Cd₃ZnSTe₃ (space group #160); GGA-PBEsol; mean atomic volume 30.1 Å³/atom